Compound	Space group	Functional	Result
rhombohedral Ir2 Ni3	R-3m	r²SCAN	electronic density of states N(EF) with SO coupling 1.09 per eV per atom; cohesive energy including spin-orbit coupling 5.26 eV per atom
VCuZnAl	P4mm	r²SCAN	occupation n_3p per Al atom 2.6; aluminum 3p band centre (filled states only, Fermi level at zero) -4.17 eV
tetragonal B2 N2 Ni1 Rh1 Y2	P-4m2	r²SCAN	absorption cross section per unit volume of a small sphere in water from 400 to 700 nm 21 μm²/μm³; absorption cross section per unit volume of a small sphere in water from 700 to 1350 nm 11 μm²/μm³
C16H13N3O4	P-1	r2SCAN+rVV10	energy separation ΔE to the next valence band 0.11 eV
cubic C1 O1 Sc6 Sn2	Fm-3m	r²SCAN	Fermi-level DOS projected onto Sc 3d orbitals (per eV per Sc atom) 0.73; Fermi-level DOS projected onto Sn 5s orbitals (per eV per Sn atom) 0.009; Fermi-level DOS projected onto Sn 5p orbitals (per eV per Sn atom) 0.12; Fermi-level DOS projected onto C 2p orbitals (per eV per C atom) 0.018; Fermi-level DOS projected onto O 2p orbitals (per eV per O atom) 0.052
hexagonal Bi2 Hf3 Pt1 Zr3	P-62m	r²SCAN	occupation n_5d per Hf atom 3.0; hafnium 5d band centre (filled states only, Fermi level at zero) -2.04 eV; occupation n_4d per Zr atom 3.2; zirconium 4d band centre (filled states only, Fermi level at zero) -1.70 eV; occupation n_5d per Pt atom 8.7; platinum 5d band centre (filled states only, Fermi level at zero) -4.55 eV
monoclinic O13 Rb2 Zr6	C2/m	r2SCAN shifted to the HSE06 gap	index of refraction for b-polarized light (589 nm) 1.88; refractive index n along [100] at λ = 589 nm 1.90; refractive index along c* at a wavelength of 589 nm 1.96
ScVIr2Sb2	Pmn21	HSE	theoretical direct band gap 1.39 eV; theoretical Eg (with SOC) 0.84 eV; theoretical direct gap Eg,dir with spin-orbit coupling included 1.35 eV
Fe5Si	Cmmm	r²SCAN	occupation n_3d per Fe atom 6.8; iron 3d band centre (filled states only, Fermi level at zero) -2.61 eV; occupation n_3p per Si atom 3.2; silicon 3p band centre (filled states only, Fermi level at zero) -4.72 eV
Sc3Sn7	Cmmm	r²SCAN	electronic density of states N(EF) with SO coupling 0.37 per eV per atom
trigonal H2 Pu2 Se1 Te1	P-3m1	r²SCAN	magnetic moment per atom 1.67 μB per atom
monoclinic Ca2 Gd1 Mo1 O6	P21/c	r2SCAN+U	mean Bader basin volume V_Bader of Ca 11.9 Å³; mean Bader basin volume V_Bader of Gd 14.2 Å³; mean Bader basin volume V_Bader of Mo 9.3 Å³; mean Bader basin volume V_Bader of O 14.0 Å³
cubic Ba1 Ni1 Zn3	Pm-3m	r²SCAN	color coordinate L* 79; a* coordinate in CIELAB color space -6; CIELAB b* -3; chroma in the CIE L*a*b* colour space 7
beta-Cu2As2O7	-	r2SCAN shifted to the HSE06 gap	static index of refraction (electronic only) 1.91; high-frequency dielectric constant 3.64; refractive index at a wavelength of 589 nm 1.96; optical anisotropy Δn in the long-wavelength limit 0.099; optical birefringence at 589 nm 0.119; Abbe number Vd 22
La3Cu2AmO8	P4mm	r2SCAN+U	volume per atom 14.0 Å^3/atom
monoclinic C3 Ta1 V5	C2/m	r²SCAN	real part of the relative permittivity at 633 nm 2.9; dielectric loss factor ε″ at 633 nm wavelength 21